DFT results

Al2GaV (I4/mmm); r2SCAN meta-GGA; bulk modulus B: 132 GPa
La4Sr2P3O2 (I4/mmm); r²SCAN+rVV10; bulk modulus B: 73 GPa
Mn2Ti6Hf (C2/m); r2SCAN meta-GGA; bulk modulus B: 135 GPa
ordered SrIn0.2Ga0.8 (P4/mmm); r2SCAN meta-GGA; bulk modulus B: 29 GPa